Crystal & Case & Theory & Remark & Result \\
\hline
amorphous HfO2 with 6.7 OH per nm² & reaction [CH3S]* + HfCl4 → Cl* + [CH3S]HfCl3 at a full inhibitor layer of methanethiol (bound by MeSH + OH* → CH3S* + H2O; 3.3 per nm²), 1.19 nm² cell, gas at 10 Pa & transition-state theory on optB88-vdW//r2SCAN+rVV10 & not checked against measurements; from a constrained structure, not a true saddle; one patch of a glass that a learned potential made; the constraint may raise the top; the products lie above the transition state; with estimated vibrations & log10 of the forward rate constant from the adsorbed state (s⁻¹) at 250 °C 2.8 \\
bare (100) face of TiN & reaction MoCl5 → MoCl4* + Cl* at a full inhibitor layer of benzoic acid (bound by PhCOOH → C7H5O2* + ½ H2; 5.6 per nm²), less one molecule per cell,, cell footprint 1.78 nm², gas pressure set to 10 Pa & transition-state theory on rev-vdW-DF2//r2SCAN+rVV10 & not checked against measurements; each molecule is taken to wait as the bound ion; from a constrained structure, not a true saddle; the top may be a constrained point on the way into the layer; with estimated vibrations & log10 of the reverse rate constant in s⁻¹ at 400 °C -9.0; log10 of the reactive sticking probability at 400 °C -20.2 \\
Si(100)-(2×1) with one Si–OH and one Si–H per dimer and all Si–OH sites along the same edge of the row & reaction O-H* + Ru(dmbd)(CO)3 → O-Ru(CO)3(dmbd·H)* (Ru(dmbd)(CO)3 = tricarbonyl(2,3-dimethylbutadiene)ruthenium), simulation cell cross-section 1.18 nm² & rev-vdW-DF2//r2SCAN+rVV10 & not checked against measurements & reaction energy to the adsorbed products, relative to the separated reactants -0.30 eV \\
(101) face of α-cristobalite (SiO2) bearing 4.9 OCH3 groups per square nanometer & reaction MoCl5 → MoCl4* + Cl* (opening one of the surface's Si-O bonds), simulation cell cross-section 1.63 nm² & r2SCAN+rVV10 & - & Mo-O distance of the bond formed in the reaction, in the product geometry 1.84 Å; Cl-Si distance of the bond formed in the reaction, in the product geometry 2.03 Å \\
bare W(110) & reaction [C7H17NO2Si]H* + Hf(NMe2)4 → [C7H17NO2Si]Hf(NMe2)3* + HNMe2 (Hf(NMe2)4 = tetrakis(dimethylamido)hafnium) at a full inhibitor layer of (3-aminopropyl)triethoxysilane (bound by APTES → SiC7H18NO2* + C2H5O*; 1.3 per nm²), 1.48 nm² cell & optB88-vdW//r2SCAN+rVV10 & not checked against measurements; its electronic state is in doubt; the reference layer relaxed to a lower form & E_a from the adsorbed state 0.85 eV \\
pristine Cu(111) & reaction Ru(EtCp)2 → C14H17Ru* + H* (by C-H scission; Ru(EtCp)2 = bis(ethylcyclopentadienyl)ruthenium) at a full inhibitor layer of butanoic acid (bound by nPrCOOH → C4H7O2* + ½ H2; 6.1 per nm²), less one molecule per cell,, simulation cell cross-section 1.48 nm² & rev-vdW-DF2//r2SCAN+rVV10 & not checked against measurements; an unconfirmed saddle; the inhibitors move aside, over an unknown barrier & apparent activation energy relative to the separated reactants 2.02 eV; E_a from the adsorbed state 2.49 eV; transition-state energy difference between the inhibited and uninhibited surfaces (inhibited − uninhibited, each at its best site) 1.68 eV \\
bare C54-TiSi2(001) & reaction C5H7O2* + H2O → Hacac + OH* at a full inhibitor layer of acetylacetone (enol) (bound by Hacac → C5H7O2* + H*; 2.6 per nm²), 1.57 nm² cell & rev-vdW-DF2//r2SCAN+rVV10 & r2SCAN+rVV10 missed its lab check on layers' densities and losses; a structure isn't fully relaxed; the slab has a lower form & reaction energy to the adsorbed products, relative to the separated reactants -0.19 eV; energy cost of desorbing the volatile by-product 1.52 eV \\
(0001) surface of wurtzite CoO bearing 5.7 bridging OH groups per square nanometre, representing cobalt native oxide & reaction Ru(tmm)(CO)3 → Ru(tmm)(CO)2* + CO (Ru(tmm)(CO)3 = tricarbonyl(trimethylenemethane)ruthenium) at a full inhibitor layer of butylphosphonic acid (bound by BuPO3H2 → PC4H10O3* + H*; 2.8 per nm²), less one molecule per cell,, cell footprint 1.40 nm², gas pressure set to 10 Pa & transition-state theory on HSE06-D3(BJ)//r2SCAN+rVV10 & not checked against measurements; an unconfirmed saddle; with estimated vibrations & activation energy for reaction out of the adsorbed state from the Arrhenius equation at 250 °C 1.82 eV; log10 of the forward rate constant from the adsorbed state (s⁻¹) at 250 °C -4.3; log10 of the reactive sticking probability at 250 °C -13.5 \\
pristine Ru(0001) & reaction Ru(tmm)(CO)3 → Ru(tmm)(CO)2* + CO* (Ru(tmm)(CO)3 = tricarbonyl(trimethylenemethane)ruthenium) at a full inhibitor layer of 1-octanethiol (bound by OctSH → C8H17S* + ½ H2; 5.7 per nm²), cell footprint 1.57 nm², gas pressure set to 10 Pa & transition-state theory on r2SCAN+rVV10 & not checked against measurements; a higher saddle may lie on the way; an unconfirmed saddle; the inhibitors move aside, over an unknown barrier; with estimated vibrations & activation energy for reaction out of the adsorbed state from the Arrhenius equation at 250 °C 2.27 eV; log10 of the first-order pre-exponential factor for reaction of the adsorbed species in s⁻¹ at 250 °C 12.5; log10 of the forward rate constant from the adsorbed state (s⁻¹) at 250 °C -9.5; log10 of the reverse rate constant in s⁻¹ at 250 °C 9.4; lg(r_f / s⁻¹) per site, reverse reaction excluded, T = 250 °C -20.9 \\
hydroxylated wurtzite ZnO(0001), with 5.6 bridging OH per nm² & bis(ethylcyclopentadienyl)ruthenium adsorbed on a full inhibitor layer of aniline (bound by aniline + OH* → C6H6N* + H2O; 4.9 per nm²), 1.44 nm² cell, gas at 10 Pa & transition-state theory on optB88-vdW//r2SCAN+rVV10 & not checked against measurements; the polar slab has an unscreened field; with estimated vibrations & log10 of the equilibrium fractional coverage of the molecular (non-dissociated) precursor state at 250 °C, ignoring its reactions -5.8 \\
Mo(110), with half a layer of O in threefold hollows (2×1) & reaction [C4H9S]* + MoO2Cl2 → Cl* + [C4H9S]MoO2Cl at a full inhibitor layer of butanethiol (bound by BuSH → C4H9S* + ½ H2; 5.0 per nm²), 1.82 nm² cell & optB88-vdW//r2SCAN+rVV10 & not checked against measurements; from a constrained structure, not a true saddle; the top may be a constrained point on the way into the layer & apparent activation energy relative to the separated reactants 0.69 eV \\
OH-terminated amorphous Al2O3 (7.2 OH nm⁻²) & (cyclopentadienyl)indium adsorbed on a full inhibitor layer of (dimethylamino)trimethylsilane (bound by SiMe3(NMe2) + H* → SiC3H9* + C2H7N; 2.7 per nm²), simulation cell cross-section 1.11 nm² & transition-state theory on rev-vdW-DF2//r2SCAN+rVV10 & not checked against measurements; one patch of a glass that a learned potential made; the slab has a lower form; with estimated vibrations & molecular desorption activation energy from the local Arrhenius slope at 250 °C 0.35 eV; lg(k_des/s⁻¹), molecular desorption, T = 150 °C 11.9; lg(k_des/s⁻¹), molecular desorption, T = 250 °C 12.8 \\